Calculated properties

Formula; Case; Functional; Remark; Result
amorphous MoO3 with 4.1 OH per nm² (a model of molybdenum's native oxide); "reaction [C2H3O2]* + Hf(NMe2)4 → NMe2* + [C2H3O2]Hf(NMe2)3* (Hf(NMe2)4 = tetrakis(dimethylamido)hafnium) at a full inhibitor layer of acetic acid (bound by AcOH + OH* → C2H3O2* + H2O; 4.1 per nm²), less one molecule per cell,, 1.46 nm² cell, gas at 10 Pa"; transition-state theory on rev-vdW-DF2//r2SCAN+rVV10; "not checked against measurements; from a constrained structure, not a true saddle; its electronic state is in doubt; one patch of a glass that a learned potential made; the reference layer relaxed to a lower form; with estimated vibrations"; log10 of the rate constant of the reaction from the adsorbed state in s⁻¹ (250 °C) 10.7
amorphous TiO2 film surface with an areal OH density of 4.1/nm²; "reaction O-H* + Ru(tmm)(CO)3 → O-Ru(CO)3(tmm·H)* (Ru(tmm)(CO)3 = tricarbonyl(trimethylenemethane)ruthenium) at a full inhibitor layer of butanethiol (bound by BuSH + OH* → C4H9S* + H2O; 2.7 per nm²), less one molecule per cell,, at a gas pressure of 10 Pa, in a 1.46 nm² simulation cell"; transition-state theory on rev-vdW-DF2//r2SCAN+rVV10; "not checked against measurements; one patch of a glass that a learned potential made; with estimated vibrations"; log10 of the rate constant of the reaction from the adsorbed state in s⁻¹ (250 °C) 4.0
bare TiN(100); "reaction RuCp2 → C10H9Ru* + H* (by C-H scission, with the H going to the surface's N; RuCp2 = bis(cyclopentadienyl)ruthenium) at a full inhibitor layer of bis(dimethylamino)dimethylsilane (bound by SiMe2(NMe2)2 → SiC4H12N* + C2H6N*; 1.1 per nm²), less one molecule per cell,, 1.78 nm² cell, gas at 10 Pa"; transition-state theory on optB88-vdW//r2SCAN+rVV10; "not checked against measurements; with estimated vibrations"; log10 of the rate constant of the reaction from the adsorbed state in s⁻¹ (250 °C) 4.5
clean cobalt (0001) surface; "reaction Hf(NMe2)4 → Hf(NMe2)3* + NMe2* (Hf(NMe2)4 = tetrakis(dimethylamido)hafnium) at a full inhibitor layer of ethanol (bound by EtOH → C2H5O* + ½ H2; 5.4 per nm²), less one molecule per cell,, at a gas pressure of 10 Pa, in a 1.47 nm² simulation cell"; transition-state theory on rev-vdW-DF2//r2SCAN+rVV10; "not checked against measurements; an unconfirmed saddle; the reference layer relaxed to a lower form; with estimated vibrations"; log10 of the rate constant of the reaction from the adsorbed state in s⁻¹ (250 °C) -12.6
methylated amorphous SiO2 with 2.8 Si-CH3/nm² and 1.4 OH/nm² (model of SiOCH); reaction O-H* + SiHCl3 → O-SiCl3* + H2, at a gas pressure of 10 Pa, in a 1.45 nm² simulation cell; transition-state theory on ωB97M-V//r2SCAN+rVV10; "r2SCAN+rVV10 missed its lab check on sticking probabilities; one patch of a glass that a learned potential made; the slab may have a lower form; with estimated vibrations"; log10 of the rate constant of the reaction from the adsorbed state in s⁻¹ (250 °C) -4.4
clean copper (111) surface; "reaction [C4H9S]* + Hf(OtBu)4 → OtBu* + [C4H9S]Hf(OtBu)3* (Hf(OtBu)4 = tetrakis(tert-butoxo)hafnium) at a full inhibitor layer of butanethiol (bound by BuSH → C4H9S* + ½ H2; 6.1 per nm²), at a gas pressure of 10 Pa, in a 1.48 nm² simulation cell"; transition-state theory on rev-vdW-DF2//r2SCAN+rVV10; "not checked against measurements; a higher saddle may lie on the way; a surface atom is drawn up, over an unknown barrier; an inhibitor lifts off the surface, over an unknown barrier; an unconfirmed saddle; with estimated vibrations"; log10 of the rate constant of the reaction from the adsorbed state in s⁻¹ (250 °C) -12.4
a-Si2N2O (NH2: 1.7 nm⁻², OH: 3.4 nm⁻², NH: 3.4 nm⁻²); "reaction O-[C3H9Si]* + MoCl5 → O-MoCl4* + [C3H9Si]Cl at a full inhibitor layer of (dimethylamino)trimethylsilane (bound by SiMe3(NMe2) + H* → SiC3H9* + C2H7N; 2.5 per nm²), at a gas pressure of 10 Pa, in a 1.18 nm² simulation cell"; transition-state theory on HSE06-D3(BJ)//r2SCAN+rVV10; "not checked against measurements; from a constrained structure, not a true saddle; its edge-sharing tetrahedra may be unusually reactive; its electronic state is in doubt; one patch of a glass that a learned potential made; the slab has a lower form; with estimated vibrations"; log10 of the rate constant of the reaction from the adsorbed state in s⁻¹ (400 °C) -3.5
clean tungsten (110) surface; "reaction Si(nPr)Cl3 → SiC3H7Cl* + Cl* + Cl* (in which further bonds part too; Si(nPr)Cl3 = trichloro(propyl)silane), at a gas pressure of 10 Pa, in a 1.13 nm² simulation cell"; transition-state theory on rev-vdW-DF2//r2SCAN+rVV10; "this method missed its lab check on sticking probabilities; a lower path may exist"; log10 of the rate constant of the reaction from the adsorbed state in s⁻¹ (250 °C) 9.0
clean molybdenum (110) surface; "reaction MoCp2H2 → MoH(C5H5)2* + H* (MoCp2H2 = bis(cyclopentadienyl)dihydridomolybdenum) at a full inhibitor layer of acetylacetone (enol) (bound by Hacac → C5H7O2* + ½ H2; 3.3 per nm²), at a gas pressure of 10 Pa, in a 1.54 nm² simulation cell"; transition-state theory on rev-vdW-DF2//r2SCAN+rVV10; "not checked against measurements; a structure isn't fully relaxed; from a constrained structure, not a true saddle; the top may be a constrained point on the way into the layer; with estimated vibrations"; log10 of the rate constant of the reaction from the adsorbed state in s⁻¹ (250 °C) -44.0
clean ruthenium (0001) surface; reaction HfCp(OMe)3 → Hf(C5H5)(OMe)2* + OMe* (HfCp(OMe)3 = (cyclopentadienyl)trimethoxohafnium), at a gas pressure of 10 Pa, in a 1.01 nm² simulation cell; transition-state theory on optB88-vdW//r2SCAN+rVV10; "r2SCAN+rVV10 missed its lab check on sticking probabilities; with estimated vibrations"; log10 of the rate constant of the reaction from the adsorbed state in s⁻¹ (250 °C) 8.7
amorphous Ta2O5 with 4.7 OH per nm²; "reaction [C2H3O2]H* + Ru(EtCp)2 → [C2H3O2]Ru(EtCp)* + EtCpH (Ru(EtCp)2 = bis(ethylcyclopentadienyl)ruthenium) at a full inhibitor layer of acetic acid (bound by AcOH + OH* → C2H3O2* + H2O; 3.9 per nm²), less one molecule per cell,, 1.27 nm² cell, gas at 10 Pa"; transition-state theory on optB88-vdW//r2SCAN+rVV10; "not checked against measurements; from a constrained structure, not a true saddle; one patch of a glass that a learned potential made; the slab has a lower form; with estimated vibrations"; log10 of the rate constant of the reaction from the adsorbed state in s⁻¹ (250 °C) -10.1
amorphous Al2O3 with 7.2 OH per nm²; "reaction Mo(MeCp)(CO)2(NO) → Mo(MeCp)(CO)(NO)* + CO (Mo(MeCp)(CO)2(NO) = dicarbonyl(methylcyclopentadienyl)(nitrosyl)molybdenum) at a full inhibitor layer of acetic acid (bound by AcOH + OH* → C2H3O2* + H2O; 5.4 per nm²), less one molecule per cell,, 1.11 nm² cell, gas at 10 Pa"; transition-state theory on ωB97M-V//r2SCAN+rVV10; "not checked against measurements; one patch of a glass that a learned potential made; the reference layer relaxed to a lower form; the slab has a lower form; with estimated vibrations"; log10 of the rate constant of the reaction from the adsorbed state in s⁻¹ (250 °C) -15.8
amorphous HfO2 with 6.7 OH per nm²; "reaction O-H* + HfCp(NMe2)3 → O-Hf(C5H5)(NMe2)2* + HNMe2 (HfCp(NMe2)3 = (cyclopentadienyl)tris(dimethylamido)hafnium) at a full inhibitor layer of hexanethiol (bound by HexSH + OH* → C6H13S* + H2O; 4.2 per nm²), less one molecule per cell,, 1.19 nm² cell, gas at 10 Pa"; transition-state theory on HSE06-D3(BJ)//r2SCAN+rVV10; "not checked against measurements; a surface atom is drawn up, over an unknown barrier; an unconfirmed saddle; one patch of a glass that a learned potential made; with estimated vibrations"; log10 of the rate constant of the reaction from the adsorbed state in s⁻¹ (250 °C) -9.0
β-Si3N4(0001) with 6.0 OH/nm² and 6.0 NH/nm²; reaction O-H* + RuCpEt(CO)2 → O-RuEt(CO)2* + CpH (RuCpEt(CO)2 = dicarbonyl(cyclopentadienyl)(ethyl)ruthenium), at a gas pressure of 10 Pa, in a 1.50 nm² simulation cell; transition-state theory on ωB97M-V//r2SCAN+rVV10; "r2SCAN+rVV10 missed its lab check on sticking probabilities; the slab has a lower form; with estimated vibrations"; log10 of the rate constant of the reaction from the adsorbed state in s⁻¹ (250 °C) -5.4
Cu2O(100) slab with 5.6 bridge-bonded OH per nm² (native Cu oxide model); reaction HfCp2Cl2 → Hf(C5H5)2Cl* + Cl* (HfCp2Cl2 = dichlorobis(cyclopentadienyl)hafnium), at a gas pressure of 10 Pa, in a 1.43 nm² simulation cell; transition-state theory on HSE06-D3(BJ)//r2SCAN+rVV10; "r2SCAN+rVV10 missed its lab check on sticking probabilities; with estimated vibrations"; log10 of the rate constant of the reaction from the adsorbed state in s⁻¹ (250 °C) 9.8
NH2/NH3-terminated AlN(0001), with NH2 on 3/4 and NH3 on 1/4 of the topmost Al atoms; reaction N-H* + Ru(PhEt)(Et-chd) → N-Ru(Et-chd)(PhEt·H)* (Ru(PhEt)(Et-chd) = (1-ethyl-1,4-cyclohexadiene)(ethylbenzene)ruthenium), at a gas pressure of 10 Pa, in a 1.00 nm² simulation cell; transition-state theory on optB88-vdW//r2SCAN+rVV10; "r2SCAN+rVV10 missed its lab check on sticking probabilities; a lower path may exist; crowded by its periodic images; the polar slab has an unscreened field; with estimated vibrations"; log10 of the rate constant of the reaction from the adsorbed state in s⁻¹ (250 °C) -18.6
ZnO(0001) (wurtzite, hydroxylated, bridging OH 5.6/nm²); reaction aniline → NHPh* + H* (by N-H scission), at a gas pressure of 10 Pa, in a 1.08 nm² simulation cell; transition-state theory on ωB97M-V//r2SCAN+rVV10; "r2SCAN+rVV10 missed its lab check on sticking probabilities; includes a rearrangement of the surface; the polar slab has an unscreened field"; log10 of the rate constant of the reaction from the adsorbed state in s⁻¹ (250 °C) 9.1
hydroxylated m-ZrO2(-111) with 4.5 × 10¹⁴ bridging OH/cm²; reaction Ru(EtCp)2 → Ru(EtCp)* + EtCp* (Ru(EtCp)2 = bis(ethylcyclopentadienyl)ruthenium), at a gas pressure of 10 Pa, in a 1.33 nm² simulation cell; transition-state theory on optB88-vdW//r2SCAN+rVV10; "r2SCAN+rVV10 missed its lab check on sticking probabilities; the saddle may be that of another motion; with estimated vibrations"; log10 of the rate constant of the reaction from the adsorbed state in s⁻¹ (250 °C) -9.7
dimerized Si(100)-(2×1) surface saturated with one H atom per dimer atom; reaction B2H6 → B2H5* + H* (opening one of the surface's Si-Si bonds), at a gas pressure of 10 Pa, in a 1.18 nm² simulation cell; transition-state theory on ωB97M-V//r2SCAN+rVV10; "r2SCAN+rVV10 missed its lab check on sticking probabilities; a lower path may exist; with estimated vibrations"; log10 of the rate constant of the reaction from the adsorbed state in s⁻¹ (250 °C) -19.4